{"compound": "La3CoSn", "space_group": "Pm-3m", "system": "(111)-plane biaxial strain: -1.6%", "method": "SevenNet-l3i5 (machine-learned potential)", "energy relative to the unstrained cell [meV/atom]": 2.872, "mean in-plane stress, positive in tension [GPa]": -0.943}
{"compound": "IrSbP", "space_group": "P21/c", "system": "(001)-plane biaxial strain: +1.5%", "method": "SevenNet-0 (machine-learned potential)", "energy relative to the unstrained cell [meV/atom]": 3.754, "mean in-plane stress, positive in tension [GPa]": 2.099}
{"compound": "HgO", "space_group": "P3221", "system": "+4.5% biaxial strain in the (11-20) plane", "method": "rVV10", "energy relative to the unstrained cell [meV/atom]": 12.83, "mean in-plane stress, positive in tension [GPa]": 2.610}
{"compound": "Fr2LuAgBr6", "space_group": "Fm-3m", "system": "-1.5% uniaxial strain along [110]", "method": "r2SCAN+D3(BJ)-ATM", "energy relative to the unstrained cell [meV/atom]": 0.729, "uniaxial stress, positive in tension [GPa]": -0.457}
{"compound": "MgCd3S4", "space_group": "P-43m", "system": "(001)-plane biaxial strain: -1.6%", "method": "PBEsol", "energy relative to the unstrained cell [meV/atom]": 1.923, "mean in-plane stress, positive in tension [GPa]": -0.808}
{"compound": "InGaTe2", "space_group": "P3m1", "system": "+2.4% biaxial strain in the (0001) plane", "method": "r2SCAN+D3(BJ)", "energy relative to the unstrained cell [meV/atom]": 8.718, "mean in-plane stress, positive in tension [GPa]": 1.691}
{"compound": "chalcopyrite ZnSnP2", "space_group": "I-42d", "system": "+0.8% biaxial strain in the (100) plane", "method": "r2SCAN", "energy relative to the unstrained cell [meV/atom]": 1.028, "mean in-plane stress, positive in tension [GPa]": 0.899}
{"compound": "Ca2RuIrGaSi", "space_group": "Pmm2", "system": "+4.5% shear deformation between [010] and [100]", "method": "PET-MAD-S 1.6 (machine-learned potential)", "energy relative to the unstrained cell [meV/atom]": 9.556, "shear stress [GPa]": 3.253}
{"compound": "ZrSiC2", "space_group": "P3m1", "system": "under biaxial strain of +2.4% in the (0001) plane, other dimensions fixed", "method": "PET-OMAD-S (machine-learned potential)", "energy relative to the unstrained cell [meV/atom]": 16.12, "mean in-plane stress, positive in tension [GPa]": 7.720}
{"compound": "GaAl5N6", "space_group": "P3m1", "system": "-3% uniaxial strain along [0001], other dimensions held", "method": "r2SCAN", "energy relative to the unstrained cell [meV/atom]": 14.62, "uniaxial stress, positive in tension [GPa]": -14.58}
{"compound": "zinc-blende CdSe", "space_group": "F-43m", "system": "-1.2% biaxial strain in the (110) plane", "method": "PBEsol+D3(BJ)", "energy relative to the unstrained cell [meV/atom]": 1.874, "mean in-plane stress, positive in tension [GPa]": -0.918}
{"compound": "AlSb", "space_group": "P42/mnm", "system": "-1.5% uniaxial strain along [110], other dimensions held", "method": "LDA", "energy relative to the unstrained cell [meV/atom]": 1.528, "uniaxial stress, positive in tension [GPa]": -1.084}
{"compound": "Ag2PtF6", "space_group": "R-3", "system": "+0.75% shear deformation between [1-100] and [0001]", "method": "PBEsol", "energy relative to the unstrained cell [meV/atom]": 0.016, "shear stress [GPa]": 0.048}
{"compound": "Hg3Zn2Te5", "space_group": "I-4m2", "system": "uniaxial [001] strain of -2.4%", "method": "PET-OMAD-S+D3(BJ) (machine-learned potential)", "energy relative to the unstrained cell [meV/atom]": 1.302, "uniaxial stress, positive in tension [GPa]": -0.561}
{"compound": "LaInO3", "space_group": "P63/mmc", "system": "-1% uniaxial strain along [11-20]", "method": "PBEsol", "energy relative to the unstrained cell [meV/atom]": 0.656, "uniaxial stress, positive in tension [GPa]": -1.360}
{"compound": "lonsdaleite Si", "system": "uniaxial [0001] strain of -0.5%", "method": "WC", "energy relative to the unstrained cell [meV/atom]": 0.307, "uniaxial stress, positive in tension [GPa]": -0.985}